Calculations on NH₃/porous graphene (one molecule, free-standing sheet, fused two-ring C10 unit removed, 8 rim atoms with one H each) (saddle-point configuration for penetration) with r²SCAN+rVV10 (remark: within the noise) yield a harmonic frequency of the guest's 11th highest mode (frozen sheet) of 91 cm⁻¹.